Simulation summary

With DFT-LDA, we obtain for an isolated sheet of GeSb₂Te₄ (GST-124) (R3m) (number of layers: 1) a cleavage energy of 0.34 J/m2.